Computed values

When Sc3TiN4 (Cmmm) is calculated with PBEsol, the elastic Debye temperature θ_D is 932.6 K.